r2SCAN+rVV10 run on RuAsSe (space group P2_1/c, #14) finished: calculated density = 8.07 g cm⁻³, energy relative to the most stable decomposition products = 58 meV/atom, cohesive energy per atom = 4.65 eV per atom [lab value: density = 8.11 g/cm³ (arsenopyrite type, 298 K, X-ray density)]